Computed values

Q: What does r²SCAN give for the neutral $\mathrm{Pt_{Ti}}$ defect in TiPtSi (titanium platinum silicide) (Pnma, No. 62) (24-atom cell, from the pure elements)?
A: The E$_{form}$ is 2.0 eV.

Task: estimate the PET-OMat-S (machine-learned potential) result for the neutral $\mathrm{V_{B}}$ defect in B$_{2}$NAs (P$\bar{4}$m2, No. 115) (32-atom cell, from the pure elements).
Answer: E$_{form}$ -1.6 eV

Task: estimate the r²SCAN result for a neutral In vacancy (site 4 of 5) in In5P3Sb2 (Cm) (30-atom cell, from the pure elements) (remark: doubtful).
Answer: E$_{form}$ 3.0 eV

Task: estimate the GGA-PBE result for the neutral $\mathrm{Sc_{Al}}$ defect in ordered Sc$_{0.5}$Al$_{0.5}$N (P4/mmm, No. 123) (32-atom cell, from the pure elements) (remark: doubtful: it includes the strain energy of another functional's geometry).
Answer: E$_{form}$ -2.0 eV